First-principles data

monoclinic Bi2MgHfO6 (space group P2_1/c) was studied in r²SCAN, where its ΔE_hull equals 48 meV atom⁻¹, its cohesive energy (E_coh) equals 5.30 eV atom⁻¹, its theoretical density equals 9.21 g/cm^3 and its formation energy with SOC equals -2.231 eV atom⁻¹. Within r²SCAN, orthorhombic BaSrZnO3 (space group Cmcm) is found to have a ΔE_hull of 88 meV atom⁻¹, a cohesive energy (E_coh) of 4.72 eV atom⁻¹ and a theoretical density of 5.26 g/cm^3.